Q: What does r2SCAN meta-GGA give for SrLa2Te4 in I-42d, tetragonal?
A: The ΔHf is -1.92 eV/atom.

In experiments on ThSiO4 (P21/c), the formation enthalpy is -2110.8 kJ/mol (huttonite, 298.15 K).
Task: estimate the r2SCAN meta-GGA result for β-thorium silicate.
Answer: ΔHf -3.61 eV/atom

Q: What does r2SCAN meta-GGA give for chalcopyrite magnesium silicon phosphide?
A: The ΔHf is -0.53 eV/atom.

Q: What does r2SCAN meta-GGA give for RbBaMn4As4 in P4/mmm, tetragonal?
A: The ΔHf is -0.80 eV/atom.